compound, space group, functional, mean atomic volume [Å^3/atom]
Cs2FeCrS4, No. 70, r2SCAN+rVV10, 29
Mg2Pd8Ga, No. 12, DFT-r2SCAN, 15
Sc8NiCu2, No. 12, DFT-r2SCAN, 20
Na2AmIO6, No. 148, DFT-r2SCAN, 13